Co3Ag in Pmmn, (100) surface, 8.2 Å film
functional: PBEsol
net spin moment: 1.35 μB/atom

CdI2-type FeI₂, 2D slab, 3 layers
functional: PBE
remark: not the ground state
net spin moment: 1.33 μB/atom

rhombohedral VCrF₆ in R-3, No. 148
functional: r2SCAN
net spin moment: 0.62 μB/atom

FeSb₂, (010) slab, about 13 Å thick, with P for the outermost Sb
functional: LDA
net spin moment: 0.18 μB/atom

MnNbP2 in P-3m1, (10-10) surface, 8.5 Å film
functional: PBEsol
net spin moment: 0.64 μB/atom

cubic Cr₄MnVO₈ in F-43m, No. 216
functional: PBEsol
remark: not the ground state
net spin moment: 1.35 μB/atom

orthorhombic Ti₄Fe₅CoGa₂ in Amm2, No. 38
functional: PBE
remark: doubtful
net spin moment: 0.57 μB/atom

InMnPCl in R3m, sheet, 1 layer
functional: LDA
net spin moment: 0.74 μB/atom